Calculated properties

According to DFT (r2SCAN), rhombohedral In$_{2}$Ga$_{3}$As$_{3}$Bi$_{2}$ (space group R3m) has a lattice parameter a of 4.305 angstrom, a c of 53.61 angstrom, a theoretical density of 6.261 g cm⁻³ and a mean nearest-neighbor separation of 2.581 angstrom.

According to DFT (r2SCAN), rhombohedral BaTa$_{2}$As$_{2}$O$_{11}$ (space group R$\bar{3}$m) (+1.2% equibiaxial strain in (11$\bar{2}$0)) has a lattice parameter a of 5.496 angstrom, a c of 29.30 angstrom, a theoretical density of 5.415 g cm⁻³, a mean nearest-neighbor separation of 1.824 angstrom, a distance from O to its farthest first-shell neighbor of 1.897 angstrom and a strain perpendicular to the (11$\bar{2}$0) plane of -0.701 %.